Computed values

| crystal | symmetry | case | method | remark | result |
|---|---|---|---|---|---|
| MgLa<sub>3</sub>Y<sub>2</sub> | P4/mmm, #123 | -1.5% uniaxial strain along [110] | DFT (PBEsol) | - | density of states within about 0.2 eV of the Fermi level 1.448 states/eV per atom; energy relative to the unstrained cell 0.662 meV/atom; uniaxial stress, positive in tension -0.305 GPa |
| SnSi<sub>4</sub>C<sub>5</sub> | I-4m2, #119 | - | mBEEF | doubtful | hole mass (harmonic mean over directions) 0.528 m_e |
| Ga<sub>2</sub>InSbTe<sub>6</sub> | Cm, #8 | - | rVV10 | - | density of states within about 0.2 eV of the Fermi level 0.167 states/eV per atom |
| Cu<sub>2</sub>ZnSnS<sub>3</sub>Se | P1, #1 | +2% uniaxial strain along [010] | r2SCAN meta-GGA | - | lattice constant a 5.439 Å; lattice constant b 5.595 Å; lattice constant c 6.691 Å; density 4.878 g/cm³; mean distance to the nearest neighbour 2.339 Å; shortest distance from Sn to its first shell of neighbours 2.449 Å |
| Ba<sub>3</sub>La<sub>4</sub>O<sub>9</sub> | R-3, #148 | - | r2SCAN meta-GGA | - | calculated band gap 3.34 eV |
| MgCd2S3 | P-3m1 | - | PET-OMAD-S (machine-learned potential) | without LO-TO splitting | highest zone-center phonon 304 cm⁻¹ |
| Cr<sub>3</sub>WSb<sub>8</sub> | P422, #89 | -3.6% biaxial strain in the (110) plane | r²SCAN+rVV10 | - | volume 20.4 Å³ per atom |
| B2 AlPt | Pm-3m | - | DFT-LDA | - | volume 14.1 Å³ per atom |
| wurtzite InN | P6<sub>3</sub>mc, #186 | +3% shear strain between [1-100] and [0001] | GFN1-xTB (tight binding) | - | lowest optical phonon at the zone centre (negative if imaginary) 67.77 cm⁻¹ |
| B<sub>3</sub>AlP<sub>3</sub>As | Amm2, #38 | at 1.5 GPa | DFT (PBEsol) | - | volume 14.0 Å³ per atom |
| BSe | Fm-3m, #225 | - | DFT-LDA | doubtful: it includes the strain energy of another functional's geometry | formation energy 0.86 eV per atom |
| TiTaNbMo<sub>3</sub> | Cmm2, #35 | - | r2SCAN meta-GGA | - | formation energy -0.08 eV per atom |
| CoAu<sub>2</sub>In<sub>2</sub> | P3m1, #156 | - | HSE06 hybrid DFT | doubtful | formation energy -0.16 eV per atom |
| Ca<sub>2</sub>PbBr<sub>6</sub> | C2/m, #12 | +2.4% biaxial strain in the (001) plane, other dimensions held | r²SCAN+D3(BJ) | - | energy relative to the unstrained cell 4.541 meV/atom; mean in-plane stress, positive in tension 0.848 GPa |
| HgSn2ZnSe4 | C2/m | - | DFT (PBEsol) | - | density 7.312 g/cm³; mean distance to the nearest neighbour 2.728 Å; lattice constant a 13.18 Å; lattice constant b 4.042 Å; lattice constant c 7.107 Å; β of the conventional cell 100.6 ° |
| Ag<sub>2</sub>CdGeSe<sub>2</sub>Te<sub>2</sub> | C2, #5 | - | r2SCAN meta-GGA | - | calculated smallest direct gap 0.269 eV |